Simulation summary

binary-encounter-Bethe (BEB) theory on Hartree-Fock orbitals with an ωB97M-V threshold gives gaseous Bi(OMe)3 (name: trimethoxobismuth) (remark: not checked against measurements) a total electron-impact ionization cross section at 70 eV of 16.5 Å², a total electron-impact ionization cross section at 100 eV of 16.5 Å², a total electron-impact ionization cross section at 200 eV of 13.5 Å², a total electron-impact ionization cross section at 500 eV of 8.09 Å² and a total electron-impact ionization cross section at 1000 eV of 4.95 Å².
optB88-vdW//rev-vdW-DF2 gives the reaction MoO2(NH3)Br2* → MoO2Br2* + NH3* on Mo/N-terminated β-Mo2N(001) (remark: the same calculation in rev-vdW-DF2 missed its lab check) an activation barrier from the adsorbed reactant of 0.86 eV.
GGA-PBEsol predicts that the open step along [11-2] on the N-ended (111) surface of TiN in Fm-3m, No. 225 (unreconstructed, one layer high, from the vicinal (375) surface with terraces 7.4 Å wide, second lowest-energy edge termination in PBEsol at midway chemical potentials, whose least coordinated atom is N with 2 neighbours, stoichiometric, for the N atom with 4 neighbours within 2.53 Å) has an outward displacement from the bulk site (normal to the vicinal surface) of -0.18 Å and a mean change in its bond lengths from the bulk of -4.7 %.
PBE0-D3(BJ) gives gaseous Ti(iPr)4 a Ti-C distance (centre to ligand) of 2.083 Å, an intrinsic atomic orbital charge on the central Ti of 1.36 e and a Bader charge on the central Ti of 1.88 e.